Simulation summary

formula, case, theory, remark, net Co growth per cycle at 300 °C [atoms/nm²], net Si growth per cycle at 300 °C [atoms/nm²]
thermal ALD of CoSi on Co/Si-terminated CoSi(100) using the pulse sequence Co(acac)2/Si2Cl6/H2, "doses: 10 Pa for 2 s then 100 Pa for 10 s then 100 Pa for 10 s, with 5 s purges, acac: acetylacetonate", a mean-field microkinetic model on optB88-vdW//rev-vdW-DF2 (worse than guessing on published processes), "this model missed its lab check; growth from the precursor alone may be false; the model has no sink for the precursor's carbon, so any that stays limits growth; some by-products' volatility is assumed; self-limited growth, off the film's composition, with solid C favoured; the amount may depend on the film's assumed reach", 0.46, 0.29